| crystal | case | method | remark | result |
|---|---|---|---|---|
| a-Al₂O₃ (7.2 OH/nm²) | reaction OH* + triazole → C2H2N3* + H2O (triazole = 1,2,4-triazole), 1.11 nm² cell | ωB97M-V//r2SCAN+rVV10 | r2SCAN+rVV10 missed its lab check on barriers; a lower path may exist; one patch of a glass that a learned potential made; other bonds change too; the slab has a lower form | energy of the transition state with respect to the separated reactants -0.57 eV |
| a-SiO₂ (4.1 OH/nm²) | reaction O-H* + MoOCl4 → O-MoOCl3* + HCl at a full inhibitor layer of trimethoxy(propyl)silane (bound by Si(nPr)(OMe)3 + H* → SiC5H13O2* + CH4O; 2.8 per nm²), less one molecule per cell,, 1.45 nm² cell | rev-vdW-DF2//r2SCAN+rVV10 | not checked against measurements; one patch of a glass that a learned potential made; the slab has a lower form | energy of the transition state with respect to the separated reactants -0.06 eV; ETS − EIS, with the adsorbed state as initial state (IS) 0.80 eV; ETS(inhibited) − ETS(uninhibited), each at its best site 0.22 eV; adsorbed-product state energy with respect to the isolated reactants -0.38 eV; ΔE_rxn (separated reactants → separated products) 0.27 eV |
| β-Si3N4(0001) with 6.0 NH2 and 6.0 NH per nm² | etch step (*N)2SnF2 + HCl(g) → (*N)SnClF2 + *NH (HCl breaking the Sn-N back bond; once the site has reacted with 1 HF; Sn in place of the reacting Si atom; the site also has a dative bond to *NH2), 1.50 nm² cell | rev-vdW-DF2//r2SCAN+rVV10 | r2SCAN+rVV10 missed its lab check on barriers; a higher saddle may lie on the way | energy of the transition state with respect to the infinitely separated reactants 1.90 eV; reverse barrier from an intermediate 2.37 eV |
| bare Ru(0001) | reaction Ru(dmbd)(CO)3 → Ru(dmbd)(CO)2* + CO* (Ru(dmbd)(CO)3 = tricarbonyl(2,3-dimethylbutadiene)ruthenium) at a full inhibitor layer of (dimethylamino)trimethylsilane (bound by SiMe3(NMe2) → SiC5H14N* + ½ H2; 1.9 per nm²), less one molecule per cell,, 1.57 nm² cell | optB88-vdW//r2SCAN+rVV10 | not checked against measurements; from a constrained structure, not a true saddle | energy of the transition state with respect to the separated reactants -3.44 eV; ETS − EIS, with the adsorbed state as initial state (IS) 0.11 eV |
| bare W(110) surface | reaction [C5H7O2]* + Ru(EtCp)2 → EtCp* + [C5H7O2]Ru(EtCp)* (Ru(EtCp)2 = bis(ethylcyclopentadienyl)ruthenium) at a full inhibitor layer of acetylacetone (enol) (bound by Hacac → C5H7O2* + ½ H2; 2.7 per nm²), 1.48 nm² cell | optB88-vdW//r2SCAN+rVV10 | not checked against measurements; from a constrained structure, not a true saddle | energy of the transition state with respect to the separated reactants 4.44 eV; ETS − EIS, with the adsorbed state as initial state (IS) 5.40 eV |